Calculated properties

compound, system, functional, remark, quadrupole coupling C_Q of ¹⁷O [MHz]
low-density a-InGaZnO4 (ρ = 5.53 g/cm³), "O atom (bonded to 1 In, 2 Ga and 1 Zn; 3.67 Å from the defect) at an O vacancy (charge +2; the missing O was bonded to 1 Ga and 3 Zn; nearest metals Ga at 2.3 Å, Zn at 2.6 Å, Zn at 3.1 Å, Zn at 3.5 Å and Ga at 3.6 Å)", HSE06 on r2SCAN geometries, such values missed their lab check; a learned potential made the glass, -3.10